Computed values

1. Na2HgPtI6 [P1]: r²SCAN+rVV10 computed Eg^dir 1.64 eV, bandgap calculated with spin–orbit coupling (SOC) 1.34 eV
2. Y6FeSi2S14 [P3]: r2SCAN meta-GGA computed Eg^dir 1.00 eV
3. Ni5(TeO3)4Cl2 [C2/c]: HSE06 hybrid DFT computed Eg^dir 4.30 eV, bandgap calculated with spin–orbit coupling (SOC) 4.26 eV
4. CdGaCl4 [P-1]: HSE06 hybrid DFT computed Eg^dir 3.97 eV, bandgap calculated with spin–orbit coupling (SOC) 3.69 eV
5. SiPI [Pca21, orthorhombic]: HSE06 hybrid DFT computed Eg^dir 3.14 eV, bandgap calculated with spin–orbit coupling (SOC) 2.64 eV, computed min. direct gap (incl. SOC) 2.91 eV
6. NaAgAs2O6 [C2/c, monoclinic]: HSE06 hybrid DFT computed Eg^dir 3.04 eV, bandgap calculated with spin–orbit coupling (SOC) 2.95 eV
7. DyP5 [P21/m]: HSE06 hybrid DFT (remark: 4f levels left out) computed Eg^dir 1.36 eV
8. Bi4O4Se3 [Amm2]: GW (G0W0 from r²SCAN) computed Eg^dir 1.72 eV, quasi-particle pole strength at the valence band top 0.76, quasi-particle pole strength at the conduction band bottom 0.80, bandgap calculated with spin–orbit coupling (SOC) 0.89 eV, computed min. direct gap (incl. SOC) 1.00 eV
9. CsBrO3 [R3m, rhombohedral]: r2SCAN meta-GGA computed Eg^dir 4.59 eV
10. Ti7O13 [P-1]: HSE06 hybrid DFT computed Eg^dir 1.35 eV
11. Ba3SiS5 [I4/mcm, tetragonal]: HSE06 hybrid DFT computed Eg^dir 3.15 eV, bandgap calculated with spin–orbit coupling (SOC) 3.15 eV
12. FeAs2O [Pmc21, orthorhombic]: HSE06 hybrid DFT computed Eg^dir 1.63 eV
13. CrVO2Cl2 [Pmm2, orthorhombic]: HSE06 hybrid DFT computed Eg^dir 3.18 eV
14. RbEr(SO4)2 [P-3, trigonal]: r2SCAN meta-GGA (remark: 4f levels left out) computed Eg^dir 6.56 eV
15. KGdTe4 [P4/nbm, tetragonal]: HSE06 hybrid DFT computed Eg^dir 0.89 eV, bandgap calculated with spin–orbit coupling (SOC) 0.68 eV
16. Ca2La3Si3O13 [P63/m, hexagonal]: HSE06 hybrid DFT computed Eg^dir 1.44 eV